## orthorhombic BaCaRu2O6 [Imm2], with the lattice vectors of BaSrRu2O6
HSEsol results
calculated band gap: 0.00 eV

## Tl [P63/mmc]
DFT-LDA results
resistivity times mean free path, ρλ (along c): 8.353 10⁻¹⁶ Ω m²

## C2Si3 [R-3m]
PET-OMat-S (machine-learned potential) results
volume: 11.7 Å³ per atom

## monoclinic HfTiV2O8 [P2]
GGA-PBEsol results
lattice constant a: 5.378 Å
lattice constant b: 5.389 Å
lattice constant c: 5.491 Å
density: 5.448 g/cm³
mean distance to the nearest neighbour: 1.917 Å
β of the conventional cell: 119.1 °